amorphous gallium-zinc oxide (1:5 Ga:Zn), O atom (neighbours Zn at 1.87 Å (which has 4 O), Zn at 1.91 Å (4 O), Zn at 2.01 Å (4 O), Zn at 2.02 Å (4 O)), melt-quench model no. 6, without defects, 1 eV smearing, energy calibration from the experimental ZnO peak position
functional: LAK with a full core hole on r2SCAN geometries
remark: not checked against measurements; a learned potential made the glass
peak cross-section of the O K-edge absorption (1st of 2 peaks): 1.09 Mb
peak cross-section of the O K-edge absorption (2nd of 2 peaks): 0.48 Mb

amorphous In-Zn oxide (In:Zn = 2:1), O atom (neighbours Zn at 1.93 Å (which has 4 O), Zn at 2.07 Å (3 O), In at 2.16 Å (6 O), In at 2.41 Å (6 O); 3.54 Å from the defect) at an O vacancy (charge 0; the missing O was bonded to 1 In and 2 Zn; nearest metals Zn at 1.7 Å, In at 1.8 Å, Zn at 2.4 Å, In at 3.5 Å and In at 3.5 Å), 1 eV broadening, energy scale calibrated to ZnO's measured peak
functional: r2SCAN with half a core hole
remark: not checked against measurements; a learned potential made the glass; includes a lasting rearrangement of the glass
peak cross-section of the O K-edge absorption (1st of 2 peaks): 1.33 Mb
peak cross-section of the O K-edge absorption (2nd of 2 peaks): 0.60 Mb

amorphous gallium-zinc oxide (2:1 Ga:Zn), O atom (neighbours Ga at 1.78 Å (which has 4 O), Ga at 1.79 Å (4 O)), melt-quench model no. 4, without defects, 1 eV smearing, energy calibration from the experimental ZnO peak position
functional: LAK with a full core hole on r2SCAN geometries
remark: not checked against measurements; a learned potential made the glass
peak cross-section of the O K-edge absorption (1st of 4 peaks): 0.94 Mb
peak cross-section of the O K-edge absorption (2nd of 4 peaks): 0.92 Mb
peak cross-section of the O K-edge absorption (3rd of 4 peaks): 0.42 Mb
peak cross-section of the O K-edge absorption (4th of 4 peaks): 0.44 Mb

amorphous phase of In-Ga-Zn-O with 3:2:1 cation stoichiometry, O atom (neighbours Ga at 1.86 Å (which has 4 O), Ga at 1.93 Å (5 O), In at 2.28 Å (6 O), In at 2.37 Å (6 O)), melt-quench model no. 8, without defects, 1 eV smearing, energy calibration from the experimental ZnO peak position
functional: r2SCAN with half a core hole
remark: not checked against measurements; a learned potential made the glass
peak cross-section of the O K-edge absorption (1st of 3 peaks): 1.17 Mb
peak cross-section of the O K-edge absorption (2nd of 3 peaks): 1.02 Mb
peak cross-section of the O K-edge absorption (3rd of 3 peaks): 1.05 Mb

amorphous indium-zinc oxide (5:1 In:Zn), O atom (neighbours In at 2.08 Å (which has 5 O), In at 2.12 Å (5 O), In at 2.24 Å (6 O), In at 2.27 Å (6 O); 3.43 Å from the defect) at an O vacancy (charge +2; the missing O was bonded to 4 In; nearest metals In at 2.3 Å, In at 2.5 Å, In at 2.6 Å, In at 2.7 Å and Zn at 3.2 Å), broadening of 1 eV, energy axis shifted so the ZnO peak matches experiment
functional: LAK with a full core hole on r2SCAN geometries
remark: not checked against measurements; a learned potential made the glass
peak cross-section of the O K-edge absorption (1st of 3 peaks): 0.94 Mb
peak cross-section of the O K-edge absorption (2nd of 3 peaks): 0.68 Mb
peak cross-section of the O K-edge absorption (3rd of 3 peaks): 0.51 Mb

amorphous phase of In-Ga-Zn-O with 1:4:1 cation stoichiometry, O atom (neighbours Ga at 1.95 Å (which has 5 O), Ga at 1.99 Å (5 O), Ga at 2.01 Å (5 O), Ga at 2.08 Å (6 O)), melt-quench model no. 2, without defects, 1 eV smearing, energy calibration from the experimental ZnO peak position
functional: r2SCAN with a full core hole
remark: not checked against measurements; a learned potential made the glass
peak cross-section of the O K-edge absorption (1st of 2 peaks): 1.70 Mb
peak cross-section of the O K-edge absorption (2nd of 2 peaks): 0.85 Mb

low-density a-InGaZnO4 (ρ = 5.53 g/cm³), O atom (neighbours Ga at 1.84 Å (which has 4 O), In at 2.07 Å (5 O), In at 2.15 Å (5 O)), melt-quench model no. 6, without defects, 1 eV smearing, energy calibration from the experimental ZnO peak position
functional: r2SCAN with half a core hole
remark: not checked against measurements; a learned potential made the glass
peak cross-section of the O K-edge absorption (1st of 3 peaks): 0.96 Mb
peak cross-section of the O K-edge absorption (2nd of 3 peaks): 1.07 Mb
peak cross-section of the O K-edge absorption (3rd of 3 peaks): 0.50 Mb

amorphous In-Ga oxide (In:Ga = 1:5), O atom (neighbours Ga at 1.93 Å (which has 6 O), In at 2.04 Å (6 O), In at 2.13 Å (5 O)), defect-free, quenched sample 7, 1 eV broadening, energy scale calibrated to ZnO's measured peak
functional: LAK with a full core hole on r2SCAN geometries
remark: not checked against measurements; a learned potential made the glass
peak cross-section of the O K-edge absorption (1st of 4 peaks): 0.57 Mb
peak cross-section of the O K-edge absorption (2nd of 4 peaks): 0.78 Mb
peak cross-section of the O K-edge absorption (3rd of 4 peaks): 0.97 Mb
peak cross-section of the O K-edge absorption (4th of 4 peaks): 0.34 Mb